Simulation summary

Within B3LYP-D4/C-PCM, the second transition state in the aqueous cleavage of the Si-H bond of Si(GeH3)2(OH)-H (a cluster model of SiGe) by water (3 further explicit waters, in pure water, associative path; at this point: Si-H breaks and H transfer) is found to have a d(Si–H) for the bond to the leaving group of 1.770 Å and a magnitude of the imaginary wavenumber of 926 1/cm.
Within B3LYP-D4/C-PCM, the second transition state in the aqueous oxidation of the Si-H bond of Si(GeH3)2(OH)-H (a cluster model of SiGe) by peracetic acid (3 further explicit waters, etchant at 1 mol/L, multistep oxidation; at this point: 2 H transfers) is found to have a d(Si–H) for the bond to the leaving group of 1.489 Å and a magnitude of the imaginary wavenumber of 529 1/cm.
the transition state in the aqueous oxidation of the Si-H bond of Si(SiH3)(SnH3)(OH)-H (a cluster model of SiGeSn) by H2O2 (3 further explicit waters, etchant at 1 mol/L, one-step oxidation; at this point: Si-O forms, H-O forms, Si-H breaks, O-O breaks and 3 H transfers) was studied in B3LYP-D4/C-PCM, where its d(Si–H) for the bond to the leaving group equals 1.621 Å, its magnitude of the imaginary wavenumber equals 898 1/cm, its bond-forming Si–O distance equals 2.917 Å and its ∠(incoming group···central atom–leaving group) equals 10 deg.
Within B3LYP-D4/C-PCM, the first transition state in the aqueous cleavage of the Si-H bond of Si(OSiH3)3-H (a cluster model of silicon's native oxide) by water (helped by F⁻) (3 further explicit waters, etchant at 1 mol/L, associative path; at this point: Si-O forms and H transfer) is found to have a d(Si–H) for the bond to the leaving group of 1.471 Å, a magnitude of the imaginary wavenumber of 111 1/cm, a bond-forming Si–O distance of 1.961 Å and a ∠(incoming group···central atom–leaving group) of 82 deg.
Within ωB97X-D3(BJ), gaseous SiH(OH)3 (name: trihydroxysilane) is found to have a centre-to-ligand Si–H distance of 1.473 Å, a centre-to-ligand Si–O distance of 1.637 Å, a smallest angle subtended at silicon by its hydrogen and oxygen neighbours of 105 deg, a maximum H-Si-O angle of 113 deg, a smallest ∠(O–Si–O) of 105 deg and a θ_max(O–Si–O) of 114 deg.
gaseous SiH2(nPr)⁻ (singlet, anion of: dihydrido(propyl)silicon) was studied in ωB97X-D3(BJ), where its centre-to-ligand Si–H distance equals 1.546 Å, its centre-to-ligand Si–C distance equals 1.956 Å, its θ(C–Si–H) equals 97 deg and its ∠H–Si–H equals 95 deg.
Within B3LYP-D4/C-PCM, the intermediate in the aqueous cleavage of the Si-H bond of Si(OSiH3)3-H (a cluster model of silicon's native oxide) by acid hydrolysis with H3O⁺ (3 further explicit waters, etchant at 1 mol/L, associative path; at this point: adduct) is found to have a d(Si–H) for the bond to the leaving group of 1.471 Å.
Within B3LYP-D4/C-PCM, the second intermediate in the aqueous cleavage of the Si-H bond of SiH(SiH3)2-H (a cluster model of silicon) by OH⁻ (3 further explicit waters, etchant at 1 mol/L, associative path; at this point: with the bond broken and a new group on the center) is found to have a d(Si–H) for the bond to the leaving group of 3.449 Å, a new Si–O bond length of 1.653 Å and an angle between the newly formed bond and the leaving-group bond of 37 deg.
Within B3LYP-D4/C-PCM, the first transition state in the aqueous cleavage of the Si-H bond of Si(GeH3)F2-H (a cluster model of SiGe) by HF (3 further explicit waters, etchant at 1 mol/L, associative path; at this point: Si-F forms and H transfer) is found to have a d(Si–H) for the bond to the leaving group of 1.469 Å, a magnitude of the imaginary wavenumber of 137 1/cm, a bond-forming Si–F distance of 2.428 Å and a ∠(incoming group···central atom–leaving group) of 75 deg.
Within B3LYP-D4/C-PCM, the intermediate in the aqueous oxidation of the Si-H bond of Si(GeH3)2(OH)-H (a cluster model of SiGe) by HO2⁻ (3 further explicit waters, etchant at 1 mol/L, multistep oxidation; at this point: adduct) is found to have a d(Si–H) for the bond to the leaving group of 1.497 Å.
Within B3LYP-D4/C-PCM, the second transition state in the aqueous cleavage of the Si-H bond of Si(OSiH3)3-H (a cluster model of silicon's native oxide) by HF2⁻ with NH4⁺ (3 further explicit waters, etchant at 1 mol/L, its parts already together, associative path; at this point: Si-F forms, Si-H breaks and H transfer) is found to have a d(Si–H) for the bond to the leaving group of 1.872 Å and a magnitude of the imaginary wavenumber of 375 1/cm.
Within B3LYP-D4/C-PCM, the intermediate in the aqueous oxidation of the Si-H bond of Si(OSiH3)(SiH3)2-H (a cluster model of silicon's native oxide) by HO2⁻ (3 further explicit waters, etchant at 1 mol/L, multistep oxidation; at this point: adduct) is found to have a d(Si–H) for the bond to the leaving group of 1.490 Å.
Within B3LYP-D4/C-PCM, the intermediate in the aqueous oxidation of the Si-H bond of Si-H at a corner of a ten-atom cage cut from silicon and capped with H, as on a (111) face (a cluster model of silicon) by H2O2 (3 further explicit waters, etchant at 1 mol/L, multistep oxidation; at this point: adduct) is found to have a d(Si–H) for the bond to the leaving group of 1.499 Å, a new Si–O bond length of 2.012 Å and an angle between the newly formed bond and the leaving-group bond of 85 deg.
the first transition state in the aqueous cleavage of the Si-H bond of Si(SiH3)(CH3)(OH)-H (a cluster model of silicon with carbon) by HF2⁻ (3 further explicit waters, etchant at 1 mol/L, associative path; at this point: Si-F forms and 2 H transfers) was studied in B3LYP-D4/C-PCM, where its d(Si–H) for the bond to the leaving group equals 1.478 Å, its magnitude of the imaginary wavenumber equals 65 1/cm, its bond-forming Si–F distance equals 2.371 Å and its ∠(incoming group···central atom–leaving group) equals 77 deg.
Within ωB97X-D3(BJ), the transition state of the gas-phase silylation SiH2Cl2 + Si2Cl6 → SiHCl2SiCl3 + SiHCl3 (singlet path) is found to have a Si-H distance (breaking bond) of 1.63 Å, a Mayer bond order of the breaking Si–H bond of 0.42, a breaking Si–Si bond length of 2.79 Å, a Mayer bond index of the cleaving Si–Si bond of 0.42, an interatomic distance of the nascent Si-Si bond of 2.74 Å and a Mayer bond index of the incipient Si–Si bond of 0.43.
the intermediate in the aqueous oxidation of the Si-H bond of Si(GeH3)3-H (a cluster model of SiGe) by HO2⁻ (3 further explicit waters, etchant at 1 mol/L, multistep oxidation; at this point: adduct) was studied in B3LYP-D4/C-PCM, where its d(Si–H) for the bond to the leaving group equals 1.492 Å, its new Si–O bond length equals 1.881 Å and its angle between the newly formed bond and the leaving-group bond equals 91 deg.
Within B3LYP-D4/C-PCM, the second intermediate in the aqueous cleavage of the Si-H bond of Si(SiH3)(CH3)(OH)-H (a cluster model of silicon with carbon) by F⁻ (3 further explicit waters, etchant at 1 mol/L, associative path; at this point: with the bond broken and a new group on the center) is found to have a d(Si–H) for the bond to the leaving group of 3.458 Å, a new Si–F bond length of 1.654 Å and an angle between the newly formed bond and the leaving-group bond of 89 deg.
Within B3LYP-D4/C-PCM, the first transition state in the aqueous cleavage of the Si-H bond of Si(AsH2)(SiH3)(OH)-H (a cluster model of silicon with arsenic) by HF (3 further explicit waters, etchant at 1 mol/L, associative path; at this point: Si-F forms and H transfer) is found to have a d(Si–H) for the bond to the leaving group of 1.481 Å, a magnitude of the imaginary wavenumber of 165 1/cm, a bond-forming Si–F distance of 2.174 Å and a ∠(incoming group···central atom–leaving group) of 79 deg.
gaseous SiH2Me⁺ (singlet, cation of: dihydrido(methyl)silicon) was studied in ωB97X-D3(BJ), where its centre-to-ligand Si–H distance equals 1.469 Å, its interatomic distance d(Si-C) equals 1.810 Å, its smallest angle subtended at silicon by its carbon and hydrogen neighbours equals 121 deg, its maximum C-Si-H angle equals 122 deg and its ∠H–Si–H equals 117 deg.
the first transition state in the aqueous oxidation of the Si-H bond of Si(OSiH3)3-H (a cluster model of silicon's native oxide) by H2O2 with NH3 (3 further explicit waters, etchant at 1 mol/L, its parts already together, multistep oxidation; at this point: Si-O forms) was studied in B3LYP-D4/C-PCM, where its d(Si–H) for the bond to the leaving group equals 1.458 Å, its magnitude of the imaginary wavenumber equals 66 1/cm, its bond-forming Si–O distance equals 2.591 Å and its ∠(incoming group···central atom–leaving group) equals 73 deg.
the intermediate in the aqueous cleavage of the Si-H bond of SiH(SiH3)2-H (a cluster model of silicon) by NH2O⁻ (3 further explicit waters, etchant at 1 mol/L, associative path; at this point: adduct) was studied in B3LYP-D4/C-PCM, where its d(Si–H) for the bond to the leaving group equals 1.501 Å, its new Si–O bond length equals 1.950 Å and its angle between the newly formed bond and the leaving-group bond equals 87 deg.
Within ωB97X-D3(BJ), gaseous SiH2(nBu) (name: butyldihydridosilicon) is found to have a centre-to-ligand Si–H distance of 1.494 Å, a centre-to-ligand Si–C distance of 1.882 Å, a smallest angle subtended at silicon by its carbon and hydrogen neighbours of 110 deg, a maximum C-Si-H angle of 111 deg and a ∠H–Si–H of 109 deg.
Within ωB97X-D3(BJ), the reactant complex of the gas-phase oxidative addition Rh(CH2CHCH2)(CO) + SiH2Cl2 → RhH(CH2CHCH2)(SiHCl2)(CO) (singlet) is found to have a Si–H distance (bond broken in the reaction) of 1.47 Å, a silicon-hydrogen bond order from Mayer analysis for the bond that the reaction breaks of 0.95, a Rh-Si internuclear distance for the bond formed in going from reactants to products of 2.28 Å, a Mayer bond order of the new Rh–Si bond made by the reaction of 0.88, a Rh-H internuclear distance for the bond formed in going from reactants to products of 3.16 Å and a Mayer bond order of the new Rh–H bond made by the reaction of 0.00.
Within ωB97X-D3(BJ), the oxidative addition reaction Mo(C6H6)(CO)2 + SiH4 → MoH(C6H6)(SiH3)(CO)2 in the gas phase (remark: the bond is only partly broken in the product) is found to have a d(Si–H) of the broken bond in the product of 1.85 Å, a Mayer bond index for the cleaved Si-H bond in the product of 0.33, a length of the newly formed Mo–Si bond in the product of 2.50 Å, a Mayer bond order (MBO) of the newly formed Mo–Si bond in the product of 0.72, a length of the newly formed Mo–H bond in the product of 1.72 Å and a Mayer bond order (MBO) of the newly formed Mo–H bond in the product of 0.57.